## SiO₂(101) (α-cristobalite, 4.9 single silanols/nm²), band of the antisymmetric C-H stretch of CH3 bonded to O (6 modes per cell) at the reacting site after the step O-H* + Si(nPr)(OMe)3 → O-Si(OMe)3* + C3H8, 1.6 nm² surface cell
r2SCAN+rVV10 results
remark: not checked against measurements; the product may have lower forms
infrared intensity per cell for polarization perpendicular to the surface: 31 km/mol